DFT results

At the DFT-HSE06 level, ordered Fr3TeSe0.5S0.5 [P3, #143] shows a lattice constant a of 9.795 Å, a lattice constant c of 6.091 Å, a density of 5.592 g/cm³ and a mean distance to the nearest neighbour of 3.430 Å.

At the DFT-r2SCAN level, B2NP [Pmn2_1, #31] shows a lattice constant a of 2.880 Å, a lattice constant b of 5.064 Å, a lattice constant c of 4.744 Å, a density of 3.196 g/cm³, a mean distance to the nearest neighbour of 1.682 Å and a shortest distance from N to its first shell of neighbours of 1.583 Å.